When In3GaNAs3 (space group Pm) is calculated with revPBE (remark: doubtful: it includes the strain energy of another functional's geometry), the E_f is -0.06 eV/atom.

We ran DFT (PBEsol) on CoPt4Pd3Si8 (space group Pm) and found that its E_f is -0.68 eV/atom.

We ran PBE0 on K3RbSeTe4 (space group Imm2) (remark: doubtful: it includes the strain energy of another functional's geometry) and found that its ΔE vs. R3m order is -0.302 meV/atom.

When Br6Cs2PbSn (space group P4/mmm) (ε_[100] = +3.6%, uniaxial) is calculated with DFT (PBE), the lattice constant c is 11.85 angstrom, the ρ is 4.099 g/cc, the mean nearest-neighbour distance is 3.216 angstrom, the min. Sn–1NN distance is 2.924 angstrom, the distance from Sn to its farthest first-shell neighbor is 3.086 angstrom and the ⟨ε_⊥⟩ is -0.472 %.

When Ca2CuO4Sb (space group P4/mmm) (under an applied pressure of 20 GPa) is calculated with DFT (PBE), the length of lattice vector a is 4.043 angstrom, the lattice constant c is 5.780 angstrom, the ρ is 5.790 g/cc, the mean nearest-neighbour distance is 2.122 angstrom, the min. Sb–1NN distance is 2.022 angstrom and the distance from Sb to its farthest first-shell neighbor is 2.022 angstrom.

We ran HSE06 hybrid DFT on LaLuNbO8Ta (space group P2) and found that its calculated minimum direct band gap is 5.234 eV.

We ran DFT (PBEsol) on CdSnSbBi (space group R3m) (-0.75% biaxial strain in the (0001) plane) and found that its density of states within about 0.2 eV of the Fermi energy is 0.183 states/eV per atom, its E(ε) − E(0) is 1.186 meV/atom and its avg. in-plane stress (+ = tension) is -0.638 GPa.

When ordered Sn0.5Ge0.5O2 (space group P-42_1m) is calculated with rigid-ion Morse (force field), the volume per atom is 10.6 Å^3/atom.

We ran PET-OMat-S (machine-learned potential) on LaPd2 (space group P6/mmm) (+2% (0001) biaxial strain, out-of-plane dimension fixed) and found that its E(ε) − E(0) is 12.21 meV/atom and its avg. in-plane stress (+ = tension) is 4.071 GPa.

When FeKO6Zr2 (space group Amm2) is calculated with PET-OMat-S (machine-learned potential) (remark: not the ground state), the volume per atom is 14.5 Å^3/atom.

We ran revPBE+D3(BJ) on AlAsInP (space group P3m1) ((0001) in-plane biaxial strain of -1.6%) and found that its volume per atom is 23.1 Å^3/atom.

When HfO6Pb2Ti (space group I4mm) is calculated with r2SCAN meta-GGA, the directionally averaged hole effective mass (harmonic mean) is 0.541 m_e.